{"compound": "the reaction Rh(hfac)(CO)2(g) + 7/8 O2(g) → Rh(s) + 5/4 CF4(g) + 23/4 CO(g) + HF(g)", "system": "hfac: hexafluoroacetylacetonate", "method": "ωB97M(2) with measured sublimation enthalpies", "remark": "the same calculation in ωB97M-V missed its lab check", "enthalpy change of the reaction at 298 K [eV]": -1.83}
{"compound": "reaction Mo(PhEt)2(g) + 8 HCOOH(g) → Mo(s) + PhEt(g) + 16 CO(g) + 13 H2(g)", "system": "PhEt: ethylbenzene", "method": "ωB97M-V with measured sublimation enthalpies", "remark": "this method missed its lab check", "enthalpy change of the reaction at 298 K [eV]": 11.61}